Calculated properties

compound; symmetry; theory; result
SrBiOsO6; #163; HSE06; magnitude of the largest Os magnetic moment within atomic spheres 0.61 μ_B
KBa2TeO6; #14; HSE06; magnitude of the largest O magnetic moment within atomic spheres 0.26 μ_B
RbNi2F6; #227; HSE06; magnitude of the largest Ni magnetic moment within atomic spheres 1.44 μ_B
CsK2UF8; I4/mmm; HSE06; magnitude of the largest U magnetic moment within atomic spheres 0.88 μ_B
Li2CuPtO4; #10; HSE06; "magnitude of the largest Cu magnetic moment within atomic spheres 0.72 μ_B; magnitude of the largest O magnetic moment within atomic spheres 0.14 μ_B"
Na2CoPt2O6; C2/m; HSE06; magnitude of the largest Co magnetic moment within atomic spheres 2.61 μ_B
ZnMnF4; #30; HSE06; magnitude of the largest Mn magnetic moment within atomic spheres 4.24 μ_B
CdMnTeO6; #163; HSE06; magnitude of the largest Mn magnetic moment within atomic spheres 2.63 μ_B
BaGa(PO4)2; C2/m; HSE06; magnitude of the largest O magnetic moment within atomic spheres 0.26 μ_B
SrAgFe2Cl8; C2/m; HSE06; "magnitude of the largest Fe magnetic moment within atomic spheres 3.92 μ_B; magnitude of the largest Cl magnetic moment within atomic spheres 0.17 μ_B"
Ag5Mg3F12; P-62m; HSE06; magnitude of the largest Ag magnetic moment within atomic spheres 0.14 μ_B
NiReF6; #148; HSE06; "magnitude of the largest Ni magnetic moment within atomic spheres 1.76 μ_B; magnitude of the largest Re magnetic moment within atomic spheres 1.51 μ_B"
Na3TiV3O8; #12; HSE06; magnitude of the largest V magnetic moment within atomic spheres 1.53 μ_B
Ag2IrCl2F4; #2; HSE06; magnitude of the largest Ir magnetic moment within atomic spheres 0.53 μ_B
(NH4)2CuCl4·2H2O; P42/mnm; HSE06; magnitude of the largest Cu magnetic moment within atomic spheres 0.75 μ_B
Cs2CuI2Cl4; #139; HSE06; magnitude of the largest Cu magnetic moment within atomic spheres 0.59 μ_B
Cs2MoI5Br; #107; HSE06; magnitude of the largest Mo magnetic moment within atomic spheres 1.76 μ_B
ordered Rb0.5K1.5O3; #167; HSE06; magnitude of the largest O magnetic moment within atomic spheres 0.23 μ_B
Ba8Y4CuW3O24; #139; HSE06; magnitude of the largest Cu magnetic moment within atomic spheres 0.76 μ_B
NbVCl6; #162; HSE06; "magnitude of the largest V magnetic moment within atomic spheres 2.32 μ_B; magnitude of the largest Nb magnetic moment within atomic spheres 0.48 μ_B"
C13H13ClCuN2O2; #2; HSE06; magnitude of the largest Cu magnetic moment within atomic spheres 0.70 μ_B
AcPdTeO6; P-31c; HSE06; magnitude of the largest Pd magnetic moment within atomic spheres 0.58 μ_B
Cs5N2I4; #10; HSE06; magnitude of the largest N magnetic moment within atomic spheres 0.14 μ_B
K2TaWO6; Fm-3m; HSE06; magnitude of the largest W magnetic moment within atomic spheres 0.23 μ_B